We ran r2SCAN+rVV10 on a tetragonal BaTiO3(001) thin film (space group P4mm) with platinum (001) top and bottom electrodes shorted together (21 cation planes thick, ending in BaO, fcc Pt strained to fit the film, abrupt single-domain model, planes counted from the interface that the polarization points away from) (remark: not checked against measurements) and found that its mean cation Bader charge in cation plane 13 is 1.56 e, its mean cation Bader charge in cation plane 14 is 2.28 e, its mean cation Bader charge in cation plane 15 is 1.56 e, its mean cation Bader charge in cation plane 16 is 2.28 e, its mean cation Bader charge in cation plane 17 is 1.56 e and its mean cation Bader charge in cation plane 18 is 2.28 e.